Calculated properties

Crystal  Symmetry  Case  Theory  Remark  Result
bond-breaking step CH3CH(CH3)OH* → CH3C(CH3)OH* + hydrogen adatom on ruthenium (0001) with a preadsorbed CO density of 9.8 nm⁻²  -  1.02 nm² cell  rev-vdW-DF2  this method missed its lab check on clean surfaces' barriers; the barrier may be too high, as the path starts above the reactants' lowest state; the barrier may be too low, as DFT didn't follow the whole path  E_TS − E_IS, with the adsorbed reactant as initial state 1.12 eV
amorphous In-Ga mixed oxide with a molar In-to-Ga ratio of 3:1  -  O atom (bonded to 2 In and 1 Ga; 3.27 Å from the defect) at interstitial H (charge -1; as a hydroxyl; nearest metals Ga at 2.3 Å, In at 2.7 Å, In at 2.8 Å, In at 2.9 Å and In at 3.1 Å)  r²SCAN  such values missed their lab check; a learned potential made the glass; metals trap two of the electrons, and in HSE06 such forms are almost never as stable as charge +1; includes a lasting rearrangement of the glass  ¹⁷O quadrupolar coupling constant C_Q 6.08 MHz; EFG asymmetry parameter η 0.40
interstitial Nb in a-SiN:H with 20 at.% H  -  charge +4, Fermi level at mid-gap, mean over cells' lowest sites  r²SCAN  not checked against measurements; the glass is a bond-switching model; the guest binds to a flaw of the glass in some cells  incorporation energy with respect to bulk Nb 6.53 eV; solution energy relative to an isolated Nb atom 0.11 eV
lone Y adatom on the H-terminated diamond(111) surface, one H per top-layer C atom  -  -  GGA-PBEsol  the same calculation in r2SCAN+rVV10 missed its lab check on metal adatoms  atomic adsorption energy with respect to the isolated atom (negative means binding) -0.168 eV
HfAl2O5 in non-crystalline form  -  reaction Hf-O + H2 → Hf-H + H-O of one molecule with one Hf-O bond, at one 2.11 Å bond picked as typical, with the attacked Hf bonded to 7 O, and the leaving O to 2 Al and 1 Hf at angles of 100° and 101° to the bond  rev-vdW-DF2 on r²SCAN+rVV10 geometries  barely checked against measurements; a learned potential made the glass; other bonds change too; probably about 0.2 eV too low, to judge by coupled cluster on molecules; the search is unsure in glasses with a metal; the attacked bond doesn't fully break  barrier height ΔE‡ relative to the infinitely separated molecule and glass 2.59 eV; transition-state energy above the molecule's lowest state beside the bond 1.75 eV
reaction Ir(EtCp)(chd)* + O* → Ir(chd)* + cyclo[C(CH2CH3)(O)CHCHCHCH]* on Ir(211)  -  chd: 1,3-cyclohexadiene  RPBE//rev-vdW-DF2  this method puts whole depositions too far uphill; an adsorbate's ring lies on the surface, and has nearly left its metal  reaction energy for separately adsorbed reactants and products -0.72 eV
β-gallium oxide  C2/m  C_i  r²SCAN  the spin is unsure; a lower state may be missing  unpaired electron number in the q = +4 state 0.0; unpaired electron number in the q = +2 state 0.0; unpaired electron number in the q = 0 state 0.0; unpaired electron number in the q = -1 state 1; unpaired electron number in the q = -2 state 0.0; local magnetic moment on the C atom in charge state -1, within its PAW sphere 0.24 Bohr magnetons
hydroxylated monoclinic-HfO2(001) slab with 7.6 nm⁻² bridging OH  -  recoil ejection of Hf from the surface, kick along the outward normal to the Hf atom, which has 6 Hf-O bonds to the surface and lies 1.70 Å below the highest atom, 1.06 nm² cell at 0 K  r²SCAN+rVV10 on r²SCAN geometries  not checked against measurements  energy to remove a neutral Hf atom to infinity without relaxation 25.01 eV
gaseous GeCl2(OMe2)  -  name: dichloro(dimethyl ether)germanium  binary-encounter-Bethe (BEB) theory on G0W0 levels//ωB97X-D3(BJ)  not checked against measurements  total electron-impact ionization cross section Q_ion(70 eV) 18.6 Å²; total electron-impact ionization cross section Q_ion(100 eV) 17.8 Å²; total electron-impact ionization cross section Q_ion(200 eV) 13.8 Å²; total electron-impact ionization cross section Q_ion(500 eV) 7.96 Å²; total electron-impact ionization cross section Q_ion(1000 eV) 4.78 Å²
LiF (bulk)  Fm-3m  etch reaction LiF(s) + CH3COOH(g) → Li(CH3COO)(g) + HF(g)  ωB97M-V//r²SCAN+rVV10  only r2SCAN+rVV10 has a lab check's verdict  overall reaction energy, normalized per atom removed 2.56 eV
iodine-doped 2H-MoS2 (P63/mmc) at a doping level of 3.7×10²⁰ atoms/cm³ (1% S-site substitution)  -  bulk layered crystal, periodic array of neutral dopants, at the undoped r2SCAN+rVV10 lattice, no spin-orbit coupling  LAK on r²SCAN+rVV10 geometries  not checked against measurements; its carriers are neither clearly free nor bound  energy of the K conduction valley above the CBM, undoped host 0.038 eV
C-type yttrium oxide  -  N_O–V_O complex, charge +2, spin 1/2, about C1 symmetry, nucleus: Y with 4 O at 2.16 to 2.24 Å and 1 N at 2.21 Å, 2.21 Å from the atom with the most spin  PBEsol on HSE06 geometries  -  net unpaired spin inside the atomic Voronoi polyhedron 0.027 electrons
gaseous (SiH2O)3  -  name: cyclotrisiloxane  binary-encounter-Bethe (BEB) theory on G0W0 levels//ωB97X-D3(BJ)  not checked against measurements  total electron-impact ionization cross section Q_ion(100 eV) 14.4 Å²; total electron-impact ionization cross section Q_ion(200 eV) 11.7 Å²; total electron-impact ionization cross section Q_ion(500 eV) 6.93 Å²; total electron-impact ionization cross section Q_ion(1000 eV) 4.22 Å²
a bilayer of PtSSe (S-Pt-Se from the bottom) on HfS2 midway between AbC AcB and AbC BaC stacking  -  sites lettered from the bottom, anions in capitals, strained to a common lattice  r²SCAN+rVV10  not checked against measurements  energy referenced to the AbC AcB stacking order 19.85 meV per unit cell; interlayer separation measured between the facing planes of atoms 3.122 angstrom; potential step ΔV (upper minus lower vacuum) 651.6 mV
KTaO3  Pm-3m  cubic perovskite structure, in shear on (110) along [1-10], other stresses relaxed  r²SCAN  not checked against measurements; in r2SCAN an instability sets in before the peak  engineering shear strain at peak shear stress 28 %
rutile SnO2  P42/mnm  Al on Sn's site next to Sb on Sn's site, in its lowest form at each charge  HSEsol  not checked against measurements  relaxation volume for q = +1, E_F at the VBM -9.6 Å3; charge-state +1 relaxation volume, Fermi level pinned to the conduction band edge -1.1 Å3